We ran r²SCAN with semicore states on an O atom (bonded to 1 In and 2 Zn at 1.88 to 2.07 Å) in glassy InGaZnO4 (defect-free, melt-quenched sample 5) (remark: such values missed their lab check; a learned potential made the glass) and found that its ¹⁷O quadrupolar coupling constant C_Q is 2.76 MHz.